## aqueous [Ga(C6H6O7)(H2O)4]⁺, octahedral, singlet, ligand bound by 1 alcohol O and 1 carboxyl O, protonated at carboxyl O ×2; ligand, in any protonation state: citrate
ωB97M-V/SMD//B3LYP-D4 with no outer waters results
intrinsic atomic orbital charge on Ga: 1.35 e
intrinsic atomic orbital charge on the citrate ligand: -1.22 e
mean intrinsic atomic orbital charge per water ligand: 0.22 e
intrinsic atomic orbital charge on the most positive H: 0.453 e

## aqueous [GaF2(H2O)4]⁺, octahedral, singlet
ωB97M-V/SMD//B3LYP-D4 with no outer waters results
intrinsic atomic orbital charge on Ga: 1.43 e
mean intrinsic atomic orbital charge per F ligand: -0.66 e
mean intrinsic atomic orbital charge per water ligand: 0.22 e
intrinsic atomic orbital charge on the most positive H: 0.447 e

## aqueous [Ga(HCO3)(OH)(H2O)4]⁺ ion, octahedral, singlet, ligand bound by 1 O, protonated at O; ligand, in any protonation state: carbonate
ωB97M-V/SMD//B3LYP-D4 with no outer waters results
intrinsic atomic orbital charge on Ga: 1.34 e
intrinsic atomic orbital charge on the carbonate ligand: -0.59 e
mean intrinsic atomic orbital charge per water ligand: 0.20 e
intrinsic atomic orbital charge on the hydroxide ligand: -0.56 e
intrinsic atomic orbital charge on the most positive H: 0.448 e